Simulation summary

SCAN predicts that an indium-for-germanium substitution (In(Ge)) (site 6 of 8) in Ge2 Si1 in P3m1 (In doping level: 3.12%) (remark: doubtful) has a total spin magnetic moment of the cell of 0.333 Bohr magnetons and a highest spin magnetic moment among all atomic sites of 0.031 Bohr magnetons.

r2SCAN meta-GGA predicts that a neutral missing strontium atom (V(Sr)) in cubic strontium difluoride (calculated in a cell of 24 atoms) has a total spin magnetic moment of the cell of 2 Bohr magnetons and a highest spin magnetic moment among all atomic sites of 0.186 Bohr magnetons.

LDA (VWN) gives a neutral hydrogen interstitial defect (Hᵢ) in Ge2 Sc2 Te5 in P3̄m1 (calculated in a cell of 36 atoms) a total spin magnetic moment of the cell of 1 Bohr magnetons and a highest spin magnetic moment among all atomic sites of 0.330 Bohr magnetons.

DFT-LDA gives a neutral In vacancy (site 1 of 2) in In2Ga3AlSb6 in P3m1 (36-atom cell) (remark: doubtful: the moment doesn't fit the electron count, so bands are partly filled on this k-mesh) a total spin magnetic moment of the cell of 0.640 Bohr magnetons and a highest spin magnetic moment among all atomic sites of 0.117 Bohr magnetons.